First-principles data

## ZrS in P4/nmm, Zr-site Ir (Ir<sub>Zr</sub>), on 1 of 16 sublattice sites
HSE results
remark: doubtful: the cells may differ in a second way, such as a distortion that only some of them made, so their differences needn't come from the stated change
N(E) within ~0.4 eV of E<sub>F</sub>: 0.394 states/eV per atom

## ScRhAu<sub>2</sub> in P4/mmm
GGA-PBEsol results
N(E) within ~0.4 eV of E<sub>F</sub>: 0.180 states/eV per atom

## IrCoNi<sub>4</sub>Al<sub>6</sub> in I4mm, neutral antisite Ni on the Al sublattice (Ni<sub>Al</sub>) (next to 6 Al, 2 Co, 2 Ir and 4 Ni), 24-atom host supercell
HSE results
N(E) within ~0.4 eV of E<sub>F</sub>: 0.372 states/eV per atom

## SrPt<sub>3</sub>Ga<sub>2</sub> in P6/mmm, neutral H interstitial (H<sub>i</sub>), 36-atom host supercell
r²SCAN results
N(E) within ~0.4 eV of E<sub>F</sub>: 0.272 states/eV per atom

## HgCr<sub>2</sub>Se<sub>4</sub> in I4<sub>1</sub>/amd, Hg-site Au (Au<sub>Hg</sub>), on 1 of 4 sublattice sites
r²SCAN results
N(E) within ~0.4 eV of E<sub>F</sub>: 0.213 states/eV per atom
spin polarisation in the vicinity of the Fermi level: 47.94 %
net spin magnetisation per cell: 23.19 μ_B
largest atomic spin magnetic moment: 3.067 μ_B

## Pt7Sn in Fm-3m, Zn substituting for Sn, 1 in 4
r²SCAN results
N(E) within ~0.4 eV of E<sub>F</sub>: 0.964 states/eV per atom

## Sc<sub>3</sub>SiS<sub>2</sub> in C2/m
r²SCAN results
N(E) within ~0.4 eV of E<sub>F</sub>: 0.307 states/eV per atom

## Cu2Sb-type MnAlGe
r²SCAN results
N(E) within ~0.4 eV of E<sub>F</sub>: 0.357 states/eV per atom
spin polarisation in the vicinity of the Fermi level: 25.97 %
largest atomic spin magnetic moment: 2.373 μ_B
observed: ordered moment = 1.7 μB (Cu2Sb type, for Mn, M(I) site)

## Ta<sub>3</sub>W<sub>2</sub>N<sub>5</sub> in Amm2, neutral vacancy on the Ta sublattice (V<sub>Ta</sub>) (site 3 of 3), 50-atom host supercell
GGA-PBEsol results
N(E) within ~0.4 eV of E<sub>F</sub>: 0.286 states/eV per atom

## Ti<sub>3</sub>Te<sub>2</sub>Se<sub>2</sub> in Pm, Se-site Br (Br<sub>Se</sub>) (site 2 of 4), 25% Br doping
r²SCAN results
N(E) within ~0.4 eV of E<sub>F</sub>: 0.680 states/eV per atom

## Ta<sub>3</sub>NiS<sub>6</sub> in P6<sub>3</sub>22, Ni-site Mn (Mn<sub>Ni</sub>), on 1 of 4 sublattice sites
GGA-PBEsol results
N(E) within ~0.4 eV of E<sub>F</sub>: 0.485 states/eV per atom
spin polarisation in the vicinity of the Fermi level: 0.03 %

## Pd<sub>5</sub>BiAs in P4/mmm, neutral antisite Bi on the Pd sublattice (Bi<sub>Pd</sub>) (11-fold site), 28-atom host supercell
r²SCAN results
N(E) within ~0.4 eV of E<sub>F</sub>: 0.501 states/eV per atom

## Y<sub>4</sub>AlS<sub>3</sub> in Cmmm, Al-site Cd (Cd<sub>Al</sub>), on 1 of 4 sublattice sites
r²SCAN+SOC results
N(E) within ~0.4 eV of E<sub>F</sub>: 0.356 states/eV per atom

## SnPt<sub>2</sub>STe<sub>4</sub>Se in Cm
WC results
N(E) within ~0.4 eV of E<sub>F</sub>: 0.338 states/eV per atom

## In<sub>7</sub>Sn<sub>2</sub> in P-31m
HSE results
N(E) within ~0.4 eV of E<sub>F</sub>: 0.450 states/eV per atom

## CuGaSn<sub>3</sub>O<sub>8</sub> in Cm, neutral antisite Cu on the Sn sublattice (Cu<sub>Sn</sub>) (site 1 of 2), 26-atom host supercell
HSE results
remark: doubtful: the run may have ended in a false, metastable or unconverged electronic or spin state
N(E) within ~0.4 eV of E<sub>F</sub>: 0.198 states/eV per atom